cubic Mg2RuSn in F-43m, start: HSE06 by G0W0 from HSE06 with spin-orbit coupling → energy margin of the topological classification (G0W0) 0.11 eV, E_inv (G0W0, negative for inverted bands) 0.11 eV
Sc2OsZn in Fm-3m by G0W0 from HSE06 with spin-orbit coupling → energy margin of the topological classification (G0W0) 4.92 eV
orthorhombic SeSi2 in Pmmn, start: HSE06 by G0W0 from HSE06 with spin-orbit coupling → energy margin of the topological classification (G0W0) 0.59 eV, E_inv (G0W0, negative for inverted bands) 0.59 eV
monoclinic Ge5Te6 in C2/m, start: HSE06 by G0W0 from HSE06 with spin-orbit coupling → energy margin of the topological classification (G0W0) 0.05 eV, E_inv (G0W0, negative for inverted bands) 0.05 eV
orthorhombic GeRhTa in Pnma, start: r²SCAN by G0W0's levels and their symmetry (from r²SCAN, with HSE06's spin-orbit coupling) → energy margin of the topological classification (G0W0) 0.06 eV, E_inv (G0W0, negative for inverted bands) -0.35 eV
monoclinic AsPt in P21/c, start: HSE06 by G0W0 from HSE06 with spin-orbit coupling → energy margin of the topological classification (G0W0) 0.15 eV
Bi2Te2Se in R-3m, start: HSE06 by G0W0 from HSE06 with spin-orbit coupling → energy margin of the topological classification (G0W0) 0.55 eV, E_inv (G0W0, negative for inverted bands) -0.55 eV
orthorhombic Se5Zr in Cmcm, start: HSE06 by G0W0 from HSE06 with spin-orbit coupling → energy margin of the topological classification (G0W0) 0.21 eV